According to LDA, a scandium aluminate perovskite(001) slab in Pnma (film 9.9 angstroms in thickness) has an ionisation energy of 6.62 eV.
At the LDA level, the (11-20) surface of MgCd2ZnO4 in P3m1 (5.1 Å film) shows an ionisation energy of 5.68 eV.